PBEsol with ACBN0's U's predicts that CuGaTeS in No. 9 has an average ACBN0 Hubbard U on the p orbitals of the most electronegative anion of 1.0 eV.